Relaxed structures from a DFT study of the reaction Ni(CH2CHCH2)(Cp)* → Ni(CH2CHCH2)* + (Cp)* on Ni/Si-terminated NiSi(111) precovered with 2.6 H per nm²

They can include metastable forms and reference structures, such as a clean host or a free molecule. Learned potentials proposed many of the starting structures, and made any amorphous part.

A slab (H3Ni42Si48), relaxed in rev-vdW-DF2 with the first 51 atoms held:
93
Lattice="12.2077 0 0 -3.6401 9.4845 0 0 0 27.5" pbc="T T F"
Si 10.925 0.632 6
Si 5.643 3.794 6
Si 0.36 6.955 6
Ni 10.224 2.833 6.214
Ni 4.942 5.995 6.214
Ni -0.341 9.156 6.214
Si 5.426 0.475 6.349
Si 0.144 3.637 6.349
Si 7.069 6.798 6.349
Si 1.746 1.488 6.425
Si 8.671 4.65 6.425
Si 3.389 7.811 6.425
Ni 3.874 2.291 6.56
Ni -1.409 5.453 6.56
Ni 5.516 8.614 6.56
Si 8.455 1.331 6.774
Si 3.172 4.492 6.774
Si -2.11 7.654 6.774
Ni 6.365 2.25 7.511
Ni 1.083 5.412 7.511
Ni 8.008 8.573 7.511
Ni -0.119 1.743 7.78
Ni 6.806 4.905 7.78
Ni 1.523 8.066 7.78
Si 9.998 2.662 8.517
Si 4.716 5.824 8.517
Si -0.567 8.985 8.517
Ni 2.372 1.702 8.731
Ni 9.297 4.863 8.731
Ni 4.015 8.025 8.731
Si 6.102 0.357 8.942
Si 4.499 2.505 8.866
Si 0.82 3.518 8.942
Si -0.783 5.667 8.866
Si 7.745 6.68 8.942
Si 6.142 8.828 8.866
Ni 8.229 1.16 9.077
Ni 2.947 4.321 9.077
Ni -2.336 7.483 9.077
Si 0.603 0.2 9.291
Si 7.528 3.361 9.291
Si 2.246 6.522 9.291
Ni 10.721 1.119 10.028
Ni 5.438 4.28 10.028
Ni 0.156 7.441 10.028
Ni 4.236 0.612 10.296
Ni -1.046 3.773 10.296
Ni 5.879 6.934 10.296
Si 2.147 1.531 11.033
Si 9.072 4.692 11.033
Si 3.789 7.854 11.033
Ni 6.715 0.555 11.24
Ni 1.424 3.733 11.248
Ni 8.357 6.895 11.244
Si 8.858 1.351 11.425
Si 3.57 4.507 11.436
Si -1.704 7.677 11.414
Si 5.162 2.372 11.47
Si -0.114 5.543 11.476
Ni 2.027 6.319 11.547
Si 6.807 8.708 11.462
Ni 0.377 0.011 11.576
Ni 7.317 3.173 11.579
Si 6.626 5.385 11.745
Si -0.304 2.224 11.761
Si 1.307 8.54 11.803
Ni 9.79 3.138 12.575
Ni -0.81 9.473 12.556
Ni 4.453 6.258 12.67
Ni -2.001 5.786 12.835
Ni 4.92 8.929 12.832
Ni 3.277 2.643 12.865
Si 6.547 0.255 13.638
Si 8.167 6.603 13.646
Ni 5.775 2.501 13.672
Si 1.24 3.455 13.659
Ni 0.473 5.712 13.687
Ni 7.362 8.825 13.678
Si 2.542 6.638 13.842
Si 0.92 0.027 13.936
Ni -0.488 1.84 13.922
Ni 6.488 4.979 13.895
Si 9.522 1.204 14
Si 7.905 3.185 13.957
Si -1.098 7.544 14.02
Ni 1.05 8.289 14.016
Si 4.302 4.311 14.113
Si 4.186 0.999 14.223
Si -1.125 4.121 14.267
Si 5.793 7.25 14.284
H 3.733 4.548 15.487
H -1.518 4.128 15.721
H 5.417 7.27 15.741
